Computed values

Q: What does mBEEF give for a (10-10) film of ScZr8 (about 7 Å thick ({11-20} on the underlying hexagonal axes))?
A: The density of states within about 0.2 eV of the Fermi level is 1.591 states/eV per atom.

Task: estimate the hybrid DFT (HSE06) result for the (111) Mg2Sc6O surface (Fm-3m) (5.2 Å film).
Answer: density of states within about 0.2 eV of the Fermi level 1.266 states/eV per atom